Calculated properties

amorphous SiO2 with 4.1 Si-CH3 per nm², O atom (bonded to C and Si of the surface) of reacted atomic O (turned into CH3O (with CH3 from the slab, on Si)), coverage 0.69 per nm² by r2SCAN on r2SCAN+rVV10 geometries (remark: one small patch, and a learned potential made the glass; other products may be lower) -> ground-state Bader charge of O -1.39 e, final-state partial charge on O from Bader analysis, including the charge of the core hole -0.77 e, screening electrons gained by the adsorbate with the core hole (Bader count, which overstates charge transfer) 0.38